Simulation summary

| formula | symmetry | case | functional | remark | density of states within about 0.2 eV of the Fermi level [states/eV per atom] |
|---|---|---|---|---|---|
| HfPtGe2 | Pmn21 | (100) surface, 5.7 Å film | AM05 | doubtful | 0.296 |